Relaxed structures from a DFT study of Cu substituting for Si at the coincidence interface of B20 CoSi(001) with Ta-terminated WC-type TaN(0001)

They can include metastable forms and reference structures, such as a clean host or a free molecule. Learned potentials proposed many of the starting structures, and made any amorphous part.

A periodic cell (Co80CuN63Si79Ta84), relaxed in r2SCAN with the first 74 atoms held:
307
Lattice="8.7644 0 0 -4.3822 17.5288 0 -0.3116 -1.0505 22.454" pbc="T T T"
Co 3.882 3.992 0.503
Co -0.502 4.121 0.508
Co 3.947 8.681 0.545
Co -0.561 8.758 0.528
Si 7.466 1.862 0.631
Si 3.067 6.29 0.577
Si -1.336 6.476 0.585
Si 2.982 1.716 0.663
Si 3.086 10.933 0.671
Si -1.466 11.014 0.71
Co -0.606 13.179 0.732
Co -0.593 17.106 0.742
Co 4.016 17.264 0.721
Co 4.055 13.082 0.756
Si 3.081 15.164 0.82
Si 1.692 13.062 0.906
Si -1.637 15.138 0.925
Si 1.684 17.248 0.906
Si 1.688 8.6 0.998
Si 1.69 4.043 1.128
Si 6.053 4.155 1.085
Co 0.833 6.434 1.306
Co 5.19 6.435 1.349
Si 6.054 8.641 1.275
Co 0.816 10.894 1.315
Co 5.2 1.917 1.366
Co 0.803 1.946 1.489
Co 0.853 15.151 1.524
Si -2.711 17.23 1.525
Co 5.17 10.843 1.577
Si -2.705 12.961 1.594
Co -3.662 15.147 1.78
N -0.018 4.941 19.437
N -0.019 -0.039 19.543
N 2.909 -0.026 19.532
N 5.828 0.007 19.532
N 7.292 2.448 19.5
N 1.429 2.474 19.473
N 4.379 2.505 19.486
N 2.913 4.954 19.464
N 5.825 4.983 19.461
N -1.473 7.415 19.494
N 1.437 7.44 19.463
N 4.38 7.473 19.518
N 0.001 9.927 19.483
N 2.921 9.933 19.542
N -2.922 9.959 19.544
N -1.463 12.439 19.6
N 1.44 12.474 19.552
N 4.381 12.469 19.633
N -2.93 14.991 19.624
N 0.008 15.025 19.561
N 2.909 14.967 19.618
Ta -1.467 4.138 20.834
Ta 2.89 1.722 20.862
Ta 2.886 6.648 20.875
Ta -1.422 9.074 20.869
Ta 4.372 -0.806 21.004
Ta 7.263 -0.847 20.96
Ta 0.023 1.628 21.005
Ta 5.803 1.726 21.044
Ta 1.437 4.118 21.017
Ta 4.364 4.226 20.956
Ta 0.008 6.552 20.969
Ta 5.821 6.644 21.05
Ta 1.441 9.048 21.025
Ta 4.381 9.159 21.033
Ta 0.008 11.543 21.02
Ta 2.894 11.606 20.99
Ta -1.439 14.159 20.99
Ta 1.46 -0.855 21.132
Ta 1.414 14.095 21.057
Ta -2.907 11.592 21.153
Ta 4.412 14.145 21.185
Co -1.399 5.434 2.613
Co 2.991 5.396 2.639
Co 7.336 1.003 2.738
Si 3.893 3.244 2.739
Si -0.54 3.278 2.741
Si -0.483 7.734 2.706
Si 3.865 7.712 2.716
Co 2.951 9.848 2.703
Co -1.377 9.898 2.741
Co 3.022 1.016 2.823
Si -0.46 12.114 2.867
Si 3.829 12.09 2.912
Co 2.941 14.17 2.886
Si -0.482 16.401 2.948
Co -1.383 14.217 2.981
Si 3.799 16.447 2.968
Si 0.85 5.488 3.457
Si 5.245 5.486 3.47
Si 0.85 9.911 3.527
Si 0.831 1.087 3.64
Si 5.244 1.073 3.594
Co 1.739 3.221 3.599
Co 6.11 3.229 3.614
Co 1.732 7.655 3.571
Co 6.138 7.675 3.557
Si 5.241 9.894 3.625
Si 0.853 14.238 3.712
Co -2.644 12.021 3.786
Co 1.716 12.014 3.784
Si -3.55 14.245 3.825
Co -2.654 16.379 3.832
Co 1.714 16.364 3.81
Co -0.469 4.183 4.843
Co 3.933 4.171 4.846
Si -1.334 6.324 4.879
Si 3.049 6.319 4.853
Co -0.457 8.581 4.869
Co 3.923 8.565 4.872
Co 3.93 -0.205 5.047
Co 8.288 -0.204 5.045
Si 3.047 1.937 4.992
Si 7.412 1.941 4.986
Si -1.315 10.703 5.04
Si 3.044 10.684 5.037
Co -0.46 12.93 5.082
Co 3.903 12.919 5.08
Si -1.337 15.078 5.163
Si 3.028 15.068 5.15
Co 5.205 6.414 5.612
Si 1.651 4.122 5.681
Co 0.792 6.393 5.715
Si 1.686 8.514 5.732
Co 0.786 1.982 5.838
Co 5.203 1.987 5.845
Si 6.053 4.182 5.784
Si 6.083 8.512 5.763
Si 1.65 -0.251 5.911
Si 6.051 -0.272 5.907
Co 0.799 10.738 5.907
Co 5.184 10.75 5.915
Si 1.674 12.872 5.938
Si -2.704 12.878 5.952
Co -3.599 15.132 6.026
Co 0.799 15.116 6.005
Co 2.915 5.437 6.95
Co -1.281 5.47 7.019
Co 2.979 1.082 7.142
Co 7.38 1.064 7.136
Si 3.92 3.363 7.085
Si 3.948 7.614 7.111
Co 2.993 9.776 7.136
Si -0.52 3.321 7.168
Si -0.501 7.684 7.16
Co -1.364 9.811 7.154
Si -0.511 12.042 7.33
Si 3.868 12.034 7.335
Co -1.41 14.201 7.298
Co 2.98 14.195 7.285
Si -0.52 16.457 7.3
Si 3.859 16.469 7.377
Cu 5.253 5.491 7.796
Co 1.714 3.287 7.905
Si 0.818 5.48 7.872
Co 1.709 7.621 7.927
Si 5.25 1.141 8.005
Si 0.793 1.175 8.038
Co 6.194 3.165 8.041
Co 6.183 7.68 8.018
Si 0.845 9.824 8.024
Si 5.283 9.854 8.017
Si 0.853 14.255 8.141
Co -2.638 11.985 8.199
Co 1.725 11.963 8.152
Si -3.558 14.276 8.156
Co 1.748 16.413 8.19
Co -2.675 16.463 8.163
Co 3.914 4.17 9.14
Si 3.058 6.288 9.168
Co 3.949 8.543 9.228
Si 3.021 2.046 9.334
Co 3.905 -0.095 9.358
Co -0.507 4.236 9.374
Co -0.467 8.53 9.42
Co -0.486 12.974 9.494
Co 3.88 12.958 9.513
Co 8.259 -0.06 9.571
Si -1.383 6.348 9.58
Si 3.05 10.62 9.611
Si -1.359 15.197 9.623
Si -1.329 10.715 9.764
Si 3.009 15.123 9.838
Si 7.379 2.123 9.909
Si 1.917 4.276 9.94
Si 5.981 4.346 9.969
Co 0.929 6.293 10.076
Co 4.997 6.378 10.142
Si 1.847 8.365 10.061
Si 5.994 -0.053 10.218
Si 1.743 0.059 10.181
Co 5.053 2.183 10.161
Co 0.91 2.257 10.167
Si 6.02 8.415 10.155
Si 1.646 12.805 10.248
Co 0.871 10.528 10.285
Co 5.215 10.657 10.293
Si -2.725 12.984 10.253
Co 0.759 15.2 10.317
Co -3.522 15.272 10.336
Ta 4.335 4.136 12.112
Ta 2.876 6.592 12.127
Ta 2.897 1.581 12.169
Ta 7.294 4.036 12.221
Ta -0.069 6.643 12.25
Ta 4.315 9.126 12.214
Ta -1.456 9.237 12.238
Ta -0.029 1.507 12.276
Ta 5.84 1.573 12.341
Ta 1.375 4.122 12.304
Ta 5.863 6.639 12.291
Ta 2.923 11.629 12.254
Ta 0.001 11.742 12.307
Ta 4.356 14.069 12.331
Ta -1.454 14.163 12.252
Ta 2.927 16.559 12.286
Ta -0.013 16.67 12.284
Ta 1.443 9.211 12.379
Ta -2.942 11.654 12.442
Ta 1.48 14.166 12.422
Ta -2.968 16.585 12.442
N 1.436 2.41 13.703
N 4.353 2.443 13.681
N 5.816 4.936 13.671
N -0.051 4.98 13.726
N 2.895 4.962 13.662
N -1.48 7.512 13.737
N 1.431 7.46 13.704
N 4.365 7.465 13.696
N -0.017 -0.101 13.828
N 2.902 -0.063 13.772
N 5.825 -0.094 13.778
N 7.297 2.435 13.754
N -0.025 10.014 13.771
N 2.918 9.974 13.766
N 5.821 9.958 13.762
N -1.468 12.498 13.815
N 1.449 12.462 13.809
N 4.378 12.453 13.849
N -2.933 14.924 13.813
N 2.93 14.948 13.841
N -0.016 14.983 13.788
Ta 2.904 1.616 15.148
Ta 1.437 4.119 15.14
Ta 4.359 4.12 15.107
Ta 7.28 4.119 15.14
Ta -0.023 6.637 15.149
Ta 2.902 6.628 15.117
Ta 5.821 6.629 15.149
Ta -0.017 1.608 15.186
Ta 5.823 1.61 15.184
Ta -1.478 9.139 15.179
Ta 1.445 9.133 15.196
Ta 4.367 9.128 15.178
Ta -0.012 11.644 15.227
Ta 2.911 11.635 15.227
Ta -1.469 14.139 15.237
Ta -0.015 16.64 15.212
Ta 2.908 16.632 15.229
Ta -2.931 11.635 15.261
Ta 1.451 14.135 15.259
Ta 4.374 14.128 15.266
Ta -2.932 16.629 15.251
N 7.286 2.449 16.614
N 1.443 2.455 16.605
N 4.364 2.461 16.596
N -0.016 4.956 16.586
N 2.904 4.957 16.572
N 5.819 4.959 16.581
N -1.481 7.458 16.606
N 1.446 7.458 16.599
N 4.366 7.462 16.602
N -0.011 9.966 16.642
N -0.014 -0.058 16.671
N 2.908 -0.05 16.653
N 5.828 -0.05 16.657
N 2.914 9.964 16.651
N 5.825 9.962 16.657
N -1.472 12.473 16.696
N 1.454 12.467 16.686
N 4.372 12.468 16.71
N -2.933 14.966 16.711
N -0.013 14.976 16.687
N 2.916 14.968 16.705
Ta 2.907 1.629 18.047
Ta -1.481 4.125 18.021
Ta 1.445 4.128 18.042
Ta 4.366 4.135 18.031
Ta -0.015 6.62 18.041
Ta 2.909 6.625 18.028
Ta -0.017 1.621 18.077
Ta 5.826 1.631 18.08
Ta 5.824 6.629 18.059
Ta -1.474 9.122 18.064
Ta 1.454 9.125 18.082
Ta 4.374 9.13 18.096
Ta -0.008 11.632 18.118
Ta 2.916 11.632 18.129
Ta -1.468 14.142 18.148
Ta 1.452 14.143 18.146
Ta -2.935 16.648 18.146
Ta 2.908 16.648 18.119
Ta -0.012 16.66 18.111
Ta -2.931 11.635 18.162
Ta 4.374 14.139 18.187

A slab (Co80CuN63Si79Ta84, net moment 1.6 μB), relaxed in r2SCAN with the first 74 atoms held:
307
Lattice="8.7644 0 0 -4.3822 17.5288 0 0 0 33.45" pbc="T T F"
N 7.292 2.448 13.733
N 1.429 2.474 13.706
N 4.379 2.505 13.719
N -0.018 4.941 13.67
N 2.913 4.954 13.697
N 5.825 4.983 13.695
N -1.473 7.415 13.727
N 1.437 7.44 13.696
N 0.001 9.927 13.716
N 5.828 0.007 13.765
N 4.38 7.473 13.751
N 2.921 9.933 13.775
N 5.842 9.959 13.778
N -1.463 12.439 13.833
N 1.44 12.474 13.785
N 0.008 15.025 13.794
N -1.473 17.503 13.765
N 4.363 17.49 13.776
N 4.381 12.469 13.867
N -2.93 14.991 13.857
N 2.909 14.967 13.851
Ta 2.89 1.722 15.095
Ta 7.297 4.138 15.067
Ta 2.886 6.648 15.109
Ta -1.422 9.074 15.103
Ta 0.023 1.628 15.238
Ta 1.437 4.118 15.25
Ta 4.364 4.226 15.189
Ta 0.008 6.552 15.202
Ta 2.894 11.606 15.223
Ta -1.439 14.159 15.224
Ta -0.01 16.723 15.237
Ta 2.881 16.682 15.194
Ta 5.803 1.726 15.277
Ta 5.821 6.644 15.283
Ta 1.441 9.048 15.258
Ta 4.381 9.159 15.267
Ta 0.008 11.543 15.253
Ta 1.414 14.095 15.29
Ta 5.857 11.592 15.386
Ta 4.412 14.145 15.418
Ta -2.922 16.674 15.365
Co 3.571 2.941 17.19
Co 7.95 3.071 17.195
Co 3.635 7.631 17.232
Co -0.873 7.708 17.216
Si 7.155 0.812 17.318
Si 2.756 5.24 17.264
Si 7.116 5.425 17.272
Si 2.671 0.666 17.35
Si 2.774 9.882 17.358
Si -1.777 9.964 17.398
Co 3.743 12.031 17.443
Co -0.918 12.128 17.419
Co -0.904 16.055 17.429
Co 3.705 16.214 17.409
Si 2.769 14.113 17.507
Si 1.381 12.011 17.594
Si -1.949 14.087 17.613
Si 1.373 16.198 17.593
Si 1.377 7.549 17.685
Si 1.378 2.992 17.815
Si 5.741 3.105 17.772
Co 0.522 5.383 17.993
Co 4.878 5.384 18.036
Si 5.742 7.591 17.963
Co 0.504 9.844 18.002
Co 4.888 0.867 18.053
Co 0.491 0.895 18.177
Co 0.541 14.1 18.211
Si -3.023 16.18 18.212
Co 4.858 9.792 18.264
Si 5.747 11.91 18.281
Co 4.791 14.097 18.467
Cu 7.294 2.422 4.561
Ta 0.013 1.59 6.516
Ta 2.911 1.603 6.524
Ta 5.809 1.591 6.515
Ta 1.45 4.12 6.491
Ta 4.371 4.12 6.491
Ta 7.293 4.15 6.493
Ta -0.01 6.643 6.505
Ta 2.912 6.635 6.503
Ta 5.832 6.643 6.507
Ta -1.471 9.154 6.528
Ta 1.452 9.153 6.524
Ta 4.373 9.153 6.529
Ta 2.912 16.633 6.544
Ta -0.01 11.652 6.555
Ta 2.913 11.651 6.559
Ta 5.834 11.652 6.561
Ta -1.471 14.138 6.565
Ta 1.455 14.14 6.566
Ta 4.37 14.14 6.572
Ta -2.931 16.627 6.555
Ta -0.011 16.628 6.551
N 7.293 2.449 7.968
N 1.456 2.45 7.983
N 4.364 2.451 7.983
N -0.005 4.97 7.967
N 2.911 4.96 7.962
N 5.826 4.971 7.969
N -1.471 7.476 7.982
N 1.453 7.475 7.98
N 4.371 7.476 7.983
N -0.009 9.98 8.008
N 2.914 9.98 8.012
N 5.832 9.982 8.014
N -1.471 12.476 8.038
N 1.453 12.477 8.036
N 4.373 12.478 8.042
N -2.932 14.968 8.043
N -0.01 14.967 8.038
N 2.914 14.972 8.037
N -1.472 17.467 8.016
N 1.448 17.462 8.014
N 4.376 17.461 8.017
Ta -0.012 1.619 9.407
Ta 2.91 1.619 9.41
Ta 5.833 1.62 9.406
Ta 1.45 4.127 9.384
Ta 4.371 4.128 9.384
Ta 7.293 4.126 9.38
Ta -0.01 6.636 9.39
Ta 2.912 6.636 9.39
Ta 5.832 6.637 9.395
Ta -1.47 9.142 9.416
Ta 1.453 9.142 9.416
Ta 4.373 9.143 9.423
Ta -0.008 11.644 9.447
Ta -0.01 16.643 9.443
Ta 2.912 16.642 9.444
Ta 2.914 11.644 9.454
Ta 5.834 11.645 9.459
Ta -1.471 14.142 9.465
Ta 1.452 14.143 9.461
Ta 4.374 14.143 9.474
Ta -2.932 16.641 9.451
N 7.291 2.449 10.845
N 1.444 2.458 10.847
N 4.375 2.459 10.848
N -0.008 4.959 10.829
N 2.909 4.96 10.831
N 5.829 4.967 10.832
N -1.473 7.462 10.847
N 1.449 7.469 10.844
N 4.375 7.471 10.854
N -0.004 9.97 10.874
N 2.915 9.971 10.885
N 5.831 9.977 10.889
N -1.473 12.474 10.919
N 1.454 12.477 10.91
N 4.378 12.477 10.931
N -2.933 14.976 10.931
N -0.009 14.977 10.914
N 2.916 14.972 10.923
N -1.475 17.475 10.887
N 1.451 17.483 10.885
N 4.374 17.475 10.892
Ta -0.015 1.62 12.308
Ta 2.909 1.628 12.287
Ta 5.83 1.631 12.313
Ta 1.448 4.129 12.282
Ta 4.371 4.137 12.278
Ta 7.288 4.126 12.258
Ta -0.012 6.623 12.279
Ta 2.912 6.63 12.274
Ta 5.829 6.634 12.3
Ta -1.472 9.127 12.297
Ta 1.456 9.131 12.315
Ta 4.377 9.137 12.333
Ta -0.007 11.636 12.345
Ta 2.91 16.648 12.345
Ta -0.01 16.66 12.342
Ta 2.917 11.637 12.357
Ta 5.835 11.64 12.388
Ta -1.467 14.144 12.376
Ta 1.453 14.145 12.371
Ta 4.375 14.142 12.411
Ta -2.934 16.648 12.372
Co 2.651 4.345 19.348
Co 7.03 4.379 19.323
Si 3.557 2.197 19.444
Si 7.903 2.224 19.431
Si 3.536 6.637 19.415
Si -0.825 6.657 19.399
Co -1.706 8.826 19.429
Co 2.614 8.78 19.383
Co 2.617 17.487 19.429
Si -0.798 11.048 19.534
Co -1.687 17.509 19.52
Si 3.514 11.03 19.579
Co 2.607 13.118 19.56
Si -0.814 15.354 19.625
Si 3.487 15.406 19.641
Co -1.708 13.162 19.664
Si 0.515 4.424 20.172
Si 4.903 4.423 20.194
Si 0.512 8.821 20.214
Si 0.509 0.04 20.332
Si 4.908 0.028 20.293
Co 5.782 2.166 20.305
Co 1.403 6.552 20.289
Co 5.794 6.569 20.282
Si 4.908 8.809 20.308
Co 1.403 2.164 20.351
Co 1.397 10.925 20.434
Si 0.52 13.182 20.377
Co 5.797 10.948 20.45
Si 4.896 13.187 20.496
Co -2.972 15.339 20.516
Co 1.391 15.306 20.485
Co -0.776 3.114 21.566
Co 3.605 3.114 21.588
Si 2.711 5.235 21.62
Si 7.098 5.247 21.607
Co -0.776 7.483 21.576
Co 3.587 7.474 21.585
Si 2.724 0.88 21.72
Si 7.077 0.885 21.684
Si -1.647 9.618 21.699
Si 2.714 9.598 21.707
Co -0.771 11.857 21.726
Co 3.563 11.852 21.728
Co -0.768 16.278 21.738
Co 3.578 16.288 21.716
Si -1.662 14.02 21.826
Si 2.704 14.007 21.802
Si 1.342 3.068 22.475
Si 5.723 3.052 22.468
Co 0.464 5.288 22.498
Co 4.849 5.292 22.5
Si 1.35 7.425 22.454
Si 5.733 7.419 22.455
Co 0.462 0.939 22.559
Co 4.851 0.912 22.595
Co 0.471 9.665 22.568
Co 4.855 9.658 22.58
Si 1.344 11.801 22.582
Si 5.728 11.801 22.59
Si -3.054 16.215 22.597
Si 1.339 16.207 22.589
Co 0.476 14.056 22.668
Co 4.836 14.054 22.667
Co 7.05 0.01 23.82
Co 2.663 4.365 23.786
Co 7.042 4.371 23.753
Co -1.729 8.724 23.811
Co 2.651 8.728 23.834
Si 3.552 2.24 23.907
Si 7.914 2.217 23.942
Si -0.831 6.597 23.868
Si 3.549 6.598 23.87
Co -1.73 13.115 23.921
Co 2.643 13.118 23.92
Co -1.732 17.523 23.883
Si -0.835 10.965 23.958
Si 3.541 10.96 23.965
Si -0.84 15.383 23.988
Si 3.547 15.395 23.999
Co 1.42 2.202 24.728
Co 5.791 2.223 24.703
Si 0.537 4.433 24.677
Si 4.919 4.427 24.676
Co 1.416 6.575 24.685
Co 5.797 6.575 24.684
Si 0.536 8.792 24.716
Si 4.918 8.79 24.723
Si 0.475 0.063 24.762
Si 4.997 0.064 24.8
Co 1.405 10.944 24.783
Co 5.796 10.929 24.769
Si 0.519 13.172 24.8
Si 4.905 13.178 24.796
Co -2.973 15.349 24.795
Co 1.42 15.317 24.793
Co 3.559 3.142 26.004
Co 7.942 3.219 25.975
Co -0.832 7.506 25.977
Co 3.553 7.499 25.981
Co -0.845 11.86 26.063
Co 3.546 11.868 26.064
Co -0.82 16.294 26.06
Co 3.52 16.273 26.105
Si 2.713 0.918 26.322
Si 2.671 5.276 26.25
Si 7.051 5.31 26.265
Si -1.706 9.627 26.3
Si 2.68 9.628 26.295
Si -1.714 14.033 26.333
Si 2.656 14.018 26.376
Co 0.496 0.938 26.839
Si 5.746 3.172 26.816
Co 4.861 5.338 26.804
Co 0.487 5.355 26.808
Co 4.947 0.968 26.856
Si 1.308 3.165 26.882
Si 1.318 7.492 26.873
Si 5.694 7.483 26.88
Co 0.488 9.689 26.866
Co 4.873 9.681 26.881
Si 1.307 11.876 26.941
Si 5.684 11.866 26.943
Co 0.46 14.07 26.905
Co 4.862 14.091 26.911
Si -3.068 16.269 26.939
Si 1.313 16.223 26.972

A slab (Co80CuN63Si79Ta84, net moment 1.1 μB), relaxed in r2SCAN with the first 74 atoms held:
307
Lattice="8.7644 0 0 -4.3822 17.5288 0 0 0 33.45" pbc="T T F"
N 7.292 2.448 13.733
N 1.429 2.474 13.706
N 4.379 2.505 13.719
N -0.018 4.941 13.67
N 2.913 4.954 13.697
N 5.825 4.983 13.695
N -1.473 7.415 13.727
N 1.437 7.44 13.696
N 0.001 9.927 13.716
N 5.828 0.007 13.765
N 4.38 7.473 13.751
N 2.921 9.933 13.775
N 5.842 9.959 13.778
N -1.463 12.439 13.833
N 1.44 12.474 13.785
N 0.008 15.025 13.794
N -1.473 17.503 13.765
N 4.363 17.49 13.776
N 4.381 12.469 13.867
N -2.93 14.991 13.857
N 2.909 14.967 13.851
Ta 2.89 1.722 15.095
Ta 7.297 4.138 15.067
Ta 2.886 6.648 15.109
Ta -1.422 9.074 15.103
Ta 0.023 1.628 15.238
Ta 1.437 4.118 15.25
Ta 4.364 4.226 15.189
Ta 0.008 6.552 15.202
Ta 2.894 11.606 15.223
Ta -1.439 14.159 15.224
Ta -0.01 16.723 15.237
Ta 2.881 16.682 15.194
Ta 5.803 1.726 15.277
Ta 5.821 6.644 15.283
Ta 1.441 9.048 15.258
Ta 4.381 9.159 15.267
Ta 0.008 11.543 15.253
Ta 1.414 14.095 15.29
Ta 5.857 11.592 15.386
Ta 4.412 14.145 15.418
Ta -2.922 16.674 15.365
Co 3.571 2.941 17.19
Co 7.95 3.071 17.195
Co 3.635 7.631 17.232
Co -0.873 7.708 17.216
Si 7.155 0.812 17.318
Si 2.756 5.24 17.264
Si 7.116 5.425 17.272
Si 2.671 0.666 17.35
Si 2.774 9.882 17.358
Si -1.777 9.964 17.398
Co 3.743 12.031 17.443
Co -0.918 12.128 17.419
Co -0.904 16.055 17.429
Co 3.705 16.214 17.409
Si 2.769 14.113 17.507
Si 1.381 12.011 17.594
Si -1.949 14.087 17.613
Si 1.373 16.198 17.593
Si 1.377 7.549 17.685
Si 1.378 2.992 17.815
Si 5.741 3.105 17.772
Co 0.522 5.383 17.993
Co 4.878 5.384 18.036
Si 5.742 7.591 17.963
Co 0.504 9.844 18.002
Co 4.888 0.867 18.053
Co 0.491 0.895 18.177
Co 0.541 14.1 18.211
Si -3.023 16.18 18.212
Co 4.858 9.792 18.264
Si 5.747 11.91 18.281
Co 4.791 14.097 18.467
Ta -0.011 1.605 6.521
Ta 2.911 1.606 6.519
Ta 5.832 1.606 6.52
Ta 1.45 4.12 6.5
Ta 4.372 4.12 6.501
Ta 7.293 4.12 6.5
Ta -0.01 6.638 6.503
Ta 2.912 6.638 6.505
Ta 5.832 6.639 6.506
Ta 1.452 9.15 6.526
Ta -1.471 9.15 6.527
Ta 4.373 9.15 6.531
Ta -0.01 16.633 6.549
Ta 5.833 11.65 6.559
Ta -0.009 11.65 6.553
Ta 2.914 11.65 6.557
Ta -1.471 14.141 6.567
Ta 1.452 14.141 6.565
Ta 4.373 14.141 6.571
Ta -2.932 16.632 6.553
Ta 2.912 16.632 6.551
N 1.449 2.449 7.983
N 4.372 2.449 7.983
N 7.293 2.448 7.983
N -0.011 4.961 7.968
N 2.911 4.962 7.969
N 5.832 4.962 7.97
N -1.471 7.473 7.981
N 1.451 7.473 7.98
N 4.373 7.474 7.984
N -0.009 9.979 8.008
N 2.914 9.98 8.012
N 5.833 9.98 8.014
N -1.471 12.477 8.037
N 1.453 12.477 8.035
N 4.374 12.478 8.041
N -2.932 14.971 8.042
N -0.01 14.971 8.037
N 2.914 14.971 8.04
N -1.472 17.47 8.013
N 1.451 17.47 8.013
N 4.372 17.469 8.015
Ta -0.011 1.618 9.41
Ta 2.91 1.619 9.406
Ta 5.832 1.619 9.409
Ta 1.45 4.126 9.386
Ta 4.371 4.127 9.386
Ta 7.293 4.126 9.384
Ta -0.01 6.635 9.389
Ta 2.912 6.636 9.391
Ta 5.832 6.636 9.394
Ta -1.47 9.142 9.415
Ta 1.452 9.142 9.416
Ta 4.373 9.143 9.423
Ta -0.009 11.644 9.446
Ta -2.932 16.642 9.449
Ta -0.01 16.644 9.441
Ta 2.912 16.643 9.445
Ta 2.914 11.645 9.453
Ta 5.834 11.645 9.458
Ta -1.471 14.144 9.465
Ta 1.452 14.144 9.46
Ta 4.374 14.143 9.473
N 7.291 2.449 10.849
N 1.445 2.458 10.848
N 4.374 2.459 10.848
N -0.008 4.959 10.83
N 2.909 4.96 10.833
N 5.829 4.967 10.833
N -1.473 7.462 10.847
N 1.449 7.468 10.844
N 4.375 7.471 10.854
N -0.005 9.97 10.873
N 2.915 9.971 10.885
N 5.831 9.977 10.888
N -1.473 12.474 10.918
N 1.454 12.477 10.909
N 4.378 12.478 10.93
N -2.933 14.976 10.931
N -0.009 14.978 10.913
N 2.916 14.972 10.923
N -1.475 17.475 10.885
N 1.45 17.483 10.885
N 4.374 17.475 10.892
Ta -0.015 1.62 12.31
Ta 2.909 1.627 12.287
Ta 5.83 1.63 12.315
Ta 1.448 4.129 12.283
Ta 4.371 4.137 12.278
Ta 7.288 4.126 12.26
Ta -0.012 6.624 12.279
Ta 2.912 6.63 12.274
Ta 5.829 6.634 12.3
Ta -1.472 9.127 12.297
Ta 1.456 9.131 12.315
Ta 4.377 9.137 12.333
Ta -0.007 11.636 12.345
Ta 2.91 16.648 12.345
Ta -0.01 16.66 12.341
Ta 2.917 11.637 12.357
Ta 5.835 11.64 12.387
Ta -1.467 14.144 12.375
Ta 1.453 14.145 12.37
Ta 4.375 14.142 12.411
Ta -2.934 16.648 12.371
Co 2.649 4.354 19.345
Co 7.025 4.382 19.319
Si 3.548 2.195 19.436
Si 7.907 2.225 19.431
Si 3.53 6.639 19.41
Si -0.826 6.658 19.396
Co -1.704 8.83 19.428
Co 2.607 8.78 19.383
Co 2.616 17.489 19.428
Si -0.787 11.051 19.544
Co -1.69 17.501 19.518
Si 3.507 11.027 19.568
Co 2.595 13.115 19.558
Si -0.812 15.35 19.628
Si 3.484 15.406 19.645
Co -1.704 13.152 19.67
Si 0.511 4.417 20.171
Si 4.897 4.423 20.189
Si 0.516 8.829 20.227
Si 0.505 0.045 20.338
Si 4.903 0.025 20.293
Co 1.404 2.174 20.323
Co 5.779 2.165 20.293
Co 1.397 6.552 20.291
Co 5.787 6.562 20.285
Si 4.913 8.808 20.305
Si 0.522 13.187 20.398
Co 1.405 10.925 20.453
Co 5.81 10.956 20.462
Si 4.909 13.201 20.499
Co -2.975 15.34 20.513
Co 1.39 15.307 20.487
Co 3.599 3.116 21.574
Co 7.959 3.119 21.559
Si 2.71 5.236 21.615
Si 7.093 5.246 21.61
Co -0.77 7.481 21.575
Co 3.591 7.47 21.581
Si 2.704 0.881 21.704
Si 7.071 0.883 21.69
Si -1.634 9.621 21.707
Co -0.753 11.866 21.743
Co 3.575 11.876 21.664
Co -0.786 16.273 21.731
Co 3.561 16.288 21.721
Si 2.744 9.636 21.757
Si -1.677 14.012 21.837
Si 2.69 14.008 21.821
Si 1.331 3.065 22.447
Si 5.721 3.066 22.449
Co 0.462 5.294 22.486
Co 4.853 5.299 22.493
Si 1.34 7.419 22.451
Si 5.742 7.422 22.463
Co 4.902 9.603 22.51
Co 0.452 0.931 22.566
Co 4.845 0.934 22.565
Co 0.475 9.674 22.582
Si 1.405 11.791 22.649
Si 5.669 11.77 22.65
Si -3.07 16.217 22.591
Si 1.325 16.225 22.582
Co 0.459 14.075 22.688
Co 4.823 14.054 22.679
Co 2.647 4.371 23.773
Co 7.032 4.377 23.775
Co -1.712 8.724 23.823
Co 2.642 8.657 23.808
Co 2.635 0.013 23.864
Co 7.02 0.017 23.872
Si 3.534 2.254 23.881
Si 7.914 2.254 23.881
Si -0.83 6.599 23.875
Si 3.556 6.582 23.879
Co -1.757 13.126 23.94
Si -0.82 10.993 23.978
Cu 3.561 10.97 23.99
Co 2.595 13.219 23.982
Si -0.874 15.392 23.988
Si 3.52 15.398 23.994
Si 0.504 0.077 24.748
Si 4.886 0.09 24.749
Co 1.399 2.223 24.706
Co 5.783 2.226 24.71
Si 0.523 4.436 24.674
Si 4.913 4.441 24.677
Co 1.41 6.564 24.699
Co 5.797 6.582 24.698
Si 0.544 8.809 24.728
Si 4.892 8.859 24.695
Co 5.888 10.937 24.832
Co 1.317 11.004 24.847
Si 4.84 13.126 24.801
Si 0.487 13.216 24.833
Co -3.005 15.359 24.799
Co 1.379 15.38 24.809
Co 3.542 3.163 25.974
Co 7.922 3.16 25.977
Co -0.818 7.501 25.987
Co 3.562 7.506 25.974
Si 2.723 9.679 26.145
Co -0.857 11.908 26.124
Co -0.857 16.332 26.055
Co 3.52 16.331 26.068
Co 3.491 11.938 26.211
Si 2.657 0.949 26.287
Si 7.038 0.948 26.29
Si 2.672 5.289 26.256
Si 7.055 5.292 26.253
Si -1.678 9.617 26.305
Si -1.73 14.076 26.333
Si 2.64 14.091 26.376
Co 0.486 5.34 26.814
Co 4.867 5.347 26.811
Co 0.471 1.003 26.858
Co 4.851 1.011 26.863
Si 1.302 3.157 26.867
Si 5.685 3.163 26.871
Si 1.335 7.493 26.871
Si 5.697 7.502 26.867
Co 0.514 9.696 26.889
Co 4.882 9.705 26.881
Co 4.847 14.141 26.918
Co 0.444 14.161 26.938
Si -3.092 16.325 26.932
Si 5.656 11.913 26.967
Si 1.279 11.953 26.985
Si 1.281 16.336 26.953
